Simulation summary

Compound	Case	Theory	Remark	¹⁷O quadrupole coupling C_Q (eQV_zz/h) [MHz]	Asymmetry parameter η of the electric field gradient tensor
a-InGaZnO4	O atom (bonded to 2 In and 1 Zn; 3.61 Å from the defect) at interstitial H (charge +1; as a hydroxyl; nearest metals Ga at 2.3 Å, Zn at 2.6 Å, In at 2.8 Å, In at 2.9 Å and In at 3.0 Å)	DFT (r2SCAN)	such values missed their lab check; a learned potential made the glass; includes a lasting rearrangement of the glass	4.03	0.55